Calculations on GaInN2 (R-3m, #166) with PBE yield a density of 7.744 g/cm^3, an average nearest-neighbor distance ⟨d_NN⟩ of 2.217 angstrom, a unit cell dimension a of 3.178 angstrom, a c-axis lattice parameter of 15.64 angstrom and an avg. NN distance at the Ga site (6 neighbors) of 2.182 angstrom.
Calculations on Pb3SnSe4 (P4/mmm, #123) with PBEsol yield a density of 7.865 g/cm^3, an average nearest-neighbor distance ⟨d_NN⟩ of 3.014 angstrom, a unit cell dimension a of 4.282 angstrom, a c-axis lattice parameter of 12.16 angstrom and an avg. NN distance at the Se site (6 neighbors) of 3.032 angstrom.